{"formula": "amorphous InGaZnO4 of low density (4.75 g/cm³)", "case": "In atom (neighbours O at 2.10, 2.14, 2.15, 2.20, 2.24 and 2.42 Å; nearest metal In at 3.15 Å; 2.69 Å from the defect) at interstitial H (charge +1; as a hydroxyl; nearest metals In at 2.6 Å, In at 2.7 Å, Zn at 3.0 Å, Zn at 3.6 Å and Zn at 3.8 Å)", "xc": "LAK on r2SCAN geometries", "remark": "such values missed their lab check, which had only other elements; a learned potential made the glass", "¹¹⁵In NQCC (C_Q) [MHz]": 237, "asymmetry parameter η of the electric field gradient tensor": 0.34}